First-principles data

TiNb3Co4Cu2 (Amm2)
functional: PET-OMat-S (machine-learned potential)
remark: doubtful: the cell and its end members may not have kept one structure
energy of mixing from Ti2Co2Cu and Nb2Co2Cu in the P4/mbm structure: 3.968 meV/atom

TiNbCo2Cu (Pmc21)
functional: DFT-LDA
remark: doubtful: the cell and its end members may not have kept one structure
energy of mixing from Ti2Co2Cu and Nb2Co2Cu in the P4/mbm structure: 5.843 meV/atom

Ti3NbCo4Cu2 (Amm2)
functional: GGA-PBEsol
remark: doubtful: the cell and its end members may not have kept one structure
energy of mixing from Ti2Co2Cu and Nb2Co2Cu in the P4/mbm structure: 1.909 meV/atom